Simulation summary

We ran HSE on a near-interface oxygen vacancy in the a-Al2O3/ZnO(11-20) stack (0.6 Å deep in ZnO from interface 2, site coordinated by 1 Al and 3 Zn) (remark: one site in one model; this method missed its lab check) and found that its Et − Ev (+2/0), ZnO is 2.51 eV, its trap level (+2/0) below EC of ZnO is 0.01 eV, its +2/0 CTL referenced to the VBM of amorphous Al2O3 is 3.11 eV and its Ec − E(+2/0), amorphous Al2O3 is 2.32 eV.